First-principles data

1. La3Pd4 (R-3), (02-21) surface: r²SCAN electron work function 2.69 eV
2. orthorhombic Zn₆Mg₅ (Cmmm, #65), (111) surface: r²SCAN electron work function 3.80 eV
3. orthorhombic SnV₃ (Cmcm, #63), (110) surface: r²SCAN electron work function 4.49 eV
4. monoclinic IrSnSe (P2₁, #4), (100) surface: r²SCAN electron work function 4.81 eV
5. trigonal AuPt₂ (P-3m1, #164), (10-10) surface: r²SCAN electron work function 5.55 eV
6. FeB-type PtNd, (210) surface: r²SCAN electron work function 3.16 eV
7. monoclinic TiGeSi (C2/c, #15), (010) surface: LDA electron work function 4.78 eV
8. monoclinic Zr₄MgN₅ (C2/m, #12), (201) surface: r²SCAN electron work function 2.80 eV
9. monoclinic Nb₂Y₂C₃ (C2/m, #12), (20-1) surface: r²SCAN electron work function 2.80 eV
10. orthorhombic Al₄PtOs₃ (Pmmm, #47), (111) surface: r²SCAN electron work function 5.03 eV
11. Pd13Si2 (P-1), (023) surface: r²SCAN electron work function 5.01 eV
12. L12 TiPd3 (Pm-3m), (221) surface: r²SCAN electron work function 4.48 eV
13. BiIn3Te2 (I4/mmm), (211) surface: r2SCAN+rVV10 electron work function 4.43 eV
14. tetragonal In₃Rh (P4₂/mnm, #136), (111) surface: RPBE electron work function 3.85 eV
15. monoclinic InNb₅ (C2/m, #12), (21-1) surface: r²SCAN electron work function 3.65 eV
16. Sr8V6O19 (C2/m), (010) surface: r²SCAN electron work function 1.80 eV
17. rhombohedral MoB₃ (R-3m, #166), (10-14) surface: r²SCAN electron work function 4.87 eV
18. triclinic Nb₅Ta₂Ti₄ (P-1, #2), (010) surface: r²SCAN electron work function 4.11 eV
19. anti-CdI2-type Ti₂O, (01-11) surface: r²SCAN electron work function 3.50 eV
20. monoclinic MoScN₂ (C2/m, #12), (31-1) surface: r²SCAN electron work function 2.56 eV
21. orthorhombic Zn₂PdCa₂ (Immm, #71), (013) surface: r2SCAN+rVV10 electron work function 3.14 eV
22. TaTc (Pm-3m), (210) surface: r²SCAN electron work function 4.06 eV
23. orthorhombic GaRh₅Hf₂ (Pbam, #55), (041) surface: r²SCAN electron work function 4.59 eV
24. orthorhombic ZnNi₈Si₂ (Immm, #71), (100) surface, without spin polarization: r²SCAN electron work function 4.82 eV
25. A15 SnZr₃ (Pm-3n, #223), (221) surface: r²SCAN electron work function 3.63 eV
26. tetragonal Ta₅Ge₃ (I4/mcm, #140), (211) surface: r²SCAN electron work function 4.33 eV
27. tetragonal BiLa₃O₂ (I4/mmm, #139), (101) surface: r2SCAN+rVV10 electron work function 2.89 eV
28. rhombohedral Ir₃FeSm₂ (R-3m, #166), (01-15) surface: r²SCAN electron work function 3.55 eV
29. C15 HfFe2 (Fd-3m), (210) surface: r²SCAN electron work function 3.75 eV
30. hexagonal TiNi₂Si (P6₃/mmc, #194), (11-20) surface, without spin polarization: r²SCAN electron work function 4.76 eV
31. tetragonal Ni₈Fe (I4/mmm, #139), (411) surface: r²SCAN electron work function 4.65 eV
32. orthorhombic ThGe₂ (Cmmm, #65), (041) surface: r²SCAN electron work function 3.62 eV